DFT results

SiO2 on Si(001) (model 3), Si dangling bond (backed by three Si, a centre of the Pb family) with Al in place of the Si near the interface, 0.9 Å into the Si from interface 1 by TASK (remark: one site in one model; shallow levels aren't counted) -> stable charge state throughout the Si band gap 0.00 e